Simulation summary

## (100) orthorhombic AgRb2Se4V surface (#70), d_slab = 4.4 Å
r2SCAN results
net spin moment: 0.25 μB per atom

## triclinic Cd2ORb2SSe (#2)
MACE-MPA-0 (machine-learned potential) results
polycrystalline transverse sound velocity: 1.598 km s⁻¹
Debye temperature from elastic constants: 175.8 K

## Zr7C2N5 (P-1), S substituting for N (site 1 of 3), 1 in 10
PBEsol results
substitutional energy: 1.84 eV

## monoclinic YZn9Zr2 (#12), Nb-on-Zr substitution, on 1 of 6 sublattice sites
r2SCAN results
near-Fermi-level density of states (DOS, window half-width ≈ 0.4 eV): 0.605 states/eV per atom

## cubic Cu2O (#224), Bi-on-Cu substitution, on 1 of 16 sublattice sites
HSE06 results
calculated largest gap near EF: 0.365 eV
calculated HOMO-LUMO gap: 0.365 eV
total spin moment ms of the cell: 1.992 Bohr magnetons
maximum local spin moment: 0.526 Bohr magnetons
experiment: undoped Cu2O (Pn-3m): band gap 2.17 eV

## tetragonal CoGa10NiSc2 (#123), neutral missing Ga atom (next to 7 Ga, 2 Ni and 2 Sc), vs. pure elements, 28 atoms/cell
HSE06 results
remark: doubtful: it includes the strain energy of another functional's geometry
ΔEf: 0.99 eV

## L12 Ni3Fe (Pm-3m)
LDA results
near-Fermi-level density of states (DOS, window half-width ≈ 0.2 eV): 0.769 states/eV per atom
mean Fermi speed: 2.854 10⁵ m/s
degree of spin polarisation around EF: -58.45 %
maximum local spin moment: 2.837 Bohr magnetons
experiment: ordered moment 2.97 μB (Cu3Au type (L1_2), for Fe, 298 K, neutron diffraction and magnetization)

## (100) tetragonal NaO4PrTi surface (#129), d_slab = 3.7 Å
PBEsol results
net spin moment: 0.29 μB per atom

## Se6TaTiZr, Co-on-Ti substitution in a sheet, on 1 of 4 sublattice sites
r2SCAN results
length of lattice vector a: 6.276 Å
distance between the outermost atomic planes: 3.166 Å
mean distance between the dopant and its 6 nearest neighbours: 2.465 Å
relative change in area per atom: -0.224 %

## CaMg5Sc4 (P4/mmm), neutral Mg vacancy (site 3 of 3), 40-atom cell, from the pure elements
r2SCAN+D3(BJ)-ATM results
ΔEf: 2.01 eV

## cubic Br6Cs2Ge (#225)
HSE06 results
formation energy per atom: -1.28 eV/atom

## orthorhombic MgN2Si (#33), Be-on-Mg substitution, on 1 of 8 sublattice sites
PET-OMat-S+D3(BJ) (machine-learned potential) results
substitutional energy: 0.62 eV